Calculated properties

| formula | symmetry | method | result |
|---|---|---|---|
| triclinic CaFe2(P2O7)2 | No. 2 | r²SCAN+SOC | magnetic anisotropy energy density 0.026 MJ/m³; E_MCA 0.020 meV per magnetic atom |
| rhombohedral Bi6SeO12 | No. 148 | r2SCAN | electron polaron effective mass 3.2 m_e; polaronic hole mass 3.1 m_e |